Zr5Rh2In4 (Pbam) (r2SCAN structure, axes c < a < b) was studied in LAK, where its ballistic conductance per unit area across the (001) plane equals 0.363 ×10¹⁵ S/m², its ballistic conductance per unit area across the (100) plane equals 0.114 ×10¹⁵ S/m², its ballistic conductance per unit area across the (010) plane equals 0.0756 ×10¹⁵ S/m², its ballistic conductance per unit area across the (110) plane equals 0.109 ×10¹⁵ S/m², its ballistic conductance per unit area across the (101) plane equals 0.335 ×10¹⁵ S/m² and its ballistic conductance per unit area across the (011) plane equals 0.357 ×10¹⁵ S/m².

Ru7B3 (P63mc) (r2SCAN structure) was studied in DFT-PBEsol, where its ballistic conductance per unit area across the (0001) plane equals 0.569 ×10¹⁵ S/m², its ballistic conductance per unit area across the (10-10) plane equals 0.463 ×10¹⁵ S/m², its ballistic conductance per unit area across the (11-20) plane equals 0.465 ×10¹⁵ S/m² and its ballistic conductance per unit area across the (10-11) plane equals 0.556 ×10¹⁵ S/m².

Ir3Si (I4/mcm, No. 140) (r2SCAN structure) was studied in DFT-r2SCAN, where its ballistic conductance per unit area across the (001) plane equals 0.399 ×10¹⁵ S/m², its ballistic conductance per unit area across the (100) plane equals 0.387 ×10¹⁵ S/m², its ballistic conductance per unit area across the (110) plane equals 0.391 ×10¹⁵ S/m², its ballistic conductance per unit area across the (101) plane equals 0.398 ×10¹⁵ S/m² and its ballistic conductance per unit area across the (111) plane equals 0.401 ×10¹⁵ S/m².

TiOsGe (Ima2, No. 46) (r2SCAN structure, axes c < a < b) was studied in DFT-r2SCAN, where its ballistic conductance per unit area across the (001) plane equals 0.118 ×10¹⁵ S/m², its ballistic conductance per unit area across the (100) plane equals 0.205 ×10¹⁵ S/m², its ballistic conductance per unit area across the (010) plane equals 0.102 ×10¹⁵ S/m², its ballistic conductance per unit area across the (110) plane equals 0.192 ×10¹⁵ S/m², its ballistic conductance per unit area across the (101) plane equals 0.169 ×10¹⁵ S/m² and its ballistic conductance per unit area across the (011) plane equals 0.121 ×10¹⁵ S/m².